Computed values

[DFT (r2SCAN)] molybdenum (space group Im-3m), glide on (110) with slip vector 1/2[1-11]: modulus of the Burgers vector for this slip = 2.729 Å
[DFT (r2SCAN)] tantalum carbide (space group Fm-3m), glide on (110) with slip vector 1/2[1-10], stretched by 3% perpendicular to the plane, with the work term for that constant stress included: modulus of the Burgers vector for this slip = 3.155 Å
[DFT (r2SCAN)] boron nitride (space group F-43m), glide on (111) with slip vector 1/2[1-10], shuffle set, p = 10×10²⁰ cm⁻³: modulus of the Burgers vector for this slip = 2.552 Å
[DFT (r2SCAN)] silicon carbide (space group P6_3mc), glide on (0001) with slip vector 1/3[-1100], 4H polytype, glide-set plane, hole-doped to a carrier density of 10×10²⁰ cm⁻³: modulus of the Burgers vector for this slip = 1.777 Å
[DFT (r2SCAN)] RuTi (space group Pm-3m), glide on (110) with slip vector 1/2[1-11]: modulus of the Burgers vector for this slip = 2.655 Å
[DFT (r2SCAN)] ZnS (space group P63mc), slip by 1/3[1-100] on (0001), in the glide set: modulus of the Burgers vector for this slip = 2.198 Å
[DFT (r2SCAN)] cobalt aluminide (space group Pm-3m), glide on (110) with slip vector 1/2[1-11], in-plane biaxial strain of +2% (positive = tensile): modulus of the Burgers vector for this slip = 2.494 Å
[DFT (r2SCAN)] CuPd (space group Pm-3m), glide on (110) with slip vector 1/2[1-11]: modulus of the Burgers vector for this slip = 2.581 Å
[DFT (r2SCAN)] BeSe (space group F-43m), slip by 1/2[1-10] on (111), in the glide set: modulus of the Burgers vector for this slip = 3.651 Å
[DFT (r2SCAN)] InAs (space group F-43m), slip by 1/2[1-10] on (111), in the shuffle set, under 2% compressive biaxial strain in the plane: modulus of the Burgers vector for this slip = 4.233 Å
[DFT (r2SCAN)] ZnO (space group P63mc), slip by 1/3[-12-10] on (10-10), between atomic planes 1.87 Å apart, with 2×10²⁰ free electrons per cm³: modulus of the Burgers vector for this slip = 3.236 Å
[DFT (r2SCAN)] cobalt disilicide (space group Fm-3m), glide on (111) with slip vector 1/2[1-10], slip plane in the smaller of the interplanar spacings, 0.77 Å: modulus of the Burgers vector for this slip = 3.759 Å